[HISS] CrMo₃Ta₂C₆ (P3m1, no. 156): electronic density of states near the Fermi level (within about 0.4 eV) = 0.301 states/eV per atom
[HSE12s] C49 TiSi2 (Cmcm), (110) surface, 10.2 Å film: electronic density of states near the Fermi level (within about 0.2 eV) = 0.259 states/eV per atom
[HSE06 hybrid DFT] Na2AgPO4 (I-42m), (100) surface, 4.8 Å film: calculated electronic band gap = 4.2 eV
[HSE06 hybrid DFT] NbBiBa₂O₆ (C2/m, no. 12), (010) facet, 9.0 Å film: specific surface energy = 0.7 J/m^2
[DFT-LDA] CaCoSi (P4/nmm), (100) surface, 13.5 Å film: work function Φ = 3.5 eV
[vdW-DF-C09] PtRh₂Fe (I4̄m2, no. 119), (100) facet, 5.7 Å film: electronic density of states near the Fermi level (within about 0.2 eV) = 1.570 states/eV per atom, spin polarization ratio near the Fermi energy = -0.34 %, maximum atom-resolved spin moment = 3.304 μ_B
[r2SCAN+rVV10] NiSn₂F₆ (P3̄, no. 147), freestanding sheet, 1 layer: cleavage energy Ecl = 0.3 J/m^2
[r2SCAN meta-GGA] Zr6SiSb2 (P31m): unit cell dimension a = 7.566 Å, c lattice constant = 3.945 Å
[r2SCAN+D4] moganite (silicon(IV) oxide): calculated largest eigenvalue gap in the neighborhood of the Fermi level = 6.587 eV, calculated highest occupied to lowest unoccupied eigenvalue gap = 6.587 eV; vs measured: SiO2 (phase not stated): band gap 9.0 eV (indirect)
[MS0] TaSi₇C₈ (Cm, no. 8): electronic density of states near the Fermi level (within about 0.4 eV) = 0.144 states/eV per atom
[HSE06 hybrid DFT] IrTaSi (Pnma, no. 62), neutral tantalum antisite on the iridium site, 24-atom cell, from the pure elements (remark: doubtful: it includes the strain energy of another functional's geometry): energy of formation = 2.4 eV
[DFT-LDA] Ga₂TeSe (P2/m, no. 10): volume per atom = 26 Å^3/atom